First-principles data

## As2MgO6 [C2/m, monoclinic]
PBEsol results
mean distance from As to its 5 nearest neighbours: 1.813 Å